Simulation summary

When CsHSe (P-1, #2) is calculated with hybrid DFT (HSE06), the calculated max. energy gap near EF is 3.771 eV and the calculated energy separation between the highest filled and lowest empty states is 3.771 eV.

We ran HSEsol on a film, in (100) orientation, of CuCaP2 (ca. 10 Å thick, in the ordered crystal's own setting) (remark: doubtful) and found that its electronic DOS in a window of about ±0.2 eV centered on the Fermi energy is 0.235 states/eV per atom.

We ran SevenNet-0 (machine-learned potential) on Y3As2Bi (P-3m1, #164) (remark: without LO-TO splitting) and found that its maximum zone-center phonon frequency (no LO-TO splitting) is 182 cm-1.

We ran DFT-PBEsol on a Cl-on-S substitution (ClS) in a sheet of GdSI (1/12 substitution) and found that its net spin magnetisation per cell is 83 μ_B and its maximum local spin moment is 6.877 μ_B.

We ran r²SCAN+rVV10 on a neutral native In interstitial (In_i) in In2Co3O8 (C2/m, #12) (26-atom supercell) (remark: doubtful: a label or description may not fit the structure that was computed) and found that its electronic DOS in a window of about ±0.4 eV centered on the Fermi energy is 0.261 states/eV per atom, its electron spin polarization in an energy window around EF is -9.39 %, its net spin magnetisation per cell is 3 μ_B and its maximum local spin moment is 1.609 μ_B.

We ran MS2 on Ni4BaO8 (R-3m, #166) and found that its electronic DOS in a window of about ±0.4 eV centered on the Fermi energy is 0.424 states/eV per atom, its electron spin polarization in an energy window around EF is 40.44 % and its maximum local spin moment is 1.568 μ_B.

When a neutral missing Br atom (VBr) (next to 8 Br, 2 La, 1 Na and 1 Sr) in LaSrNaBr6 (P3, #143) (27-atom supercell) is calculated with hybrid DFT (HSE06) (remark: doubtful: two programs disagree under PBEsol), the calculated max. energy gap near EF is 3.694 eV.

We ran MACE-MPA-0 (machine-learned potential) on Sc substituting for Ti (site 2 of 2) in BaTiO3 (C2221) (1 in 6) and found that its ΔE_sub is 0.81 eV.

We ran r²SCAN+D3(BJ)-ATM on a (11-20)-oriented surface of potassium hexafluorophosphate (KPF6) (R-3, #148) (14.6 Å thick film) and found that its γ_surf is 0.19 J/m^2.

When a (110)-oriented surface of Ni2PtCo (P4mm, #99) (3.7 Å thick film) is calculated with DFT (r2SCAN) (remark: doubtful: it includes the strain energy of another functional's geometry), the γ_surf is 2.24 J/m^2.

We ran HSE03 on a (110)-oriented surface of ZnPt4Fe (P4/mmm, #123) (5.8 Å thick film) and found that its work function Φ is 5.11 eV.

When In2HfSiO7 (Cm) is calculated with DFT-PBEsol (remark: doubtful), the hole conductivity effective mass (directional harmonic mean) is 2.917 m₀.

When the (11-20) surface of Na3LaCl6 (R-3) (3.5 Å film) is calculated with hybrid DFT (HSE06), the electron affinity χ is 2.38 eV.

When a Sc-on-Sn substitution (ScSn) in stannite-type copper cadmium tin selenide (1/4 substitution) is calculated with DFT (r2SCAN), the a-axis lattice constant is 5.826 Å, the unit-cell parameter c is 11.54 Å, the ⟨dNN⟩ (dopant site, 4-fold coordination) is 2.571 Å and the lattice volume change on a per-atom basis is -0.309 %.

When a neutral missing Se atom (VSe) (site 3 of 3) in Nb2PdSe6 (C2/m, #12) (vs. pure elements, 27 atoms/cell) is calculated with SevenNet-l3i5 (machine-learned potential) (remark: doubtful: it includes the strain energy of another functional's geometry), the formation energy E_f is 1.33 eV.

We ran DFT-PBEsol on a (110)-oriented surface of Ga2PdRu (Fm-3m, #225) (10.7 Å thick film) (remark: doubtful) and found that its electronic DOS in a window of about ±0.2 eV centered on the Fermi energy is 0.432 states/eV per atom.